Computed values

When C12H14CuN4O4 (space group Fdd2) is calculated with HSE06, the max. abs. magnetic moment per Cu atom (within atomic spheres) is 0.72 μ_B.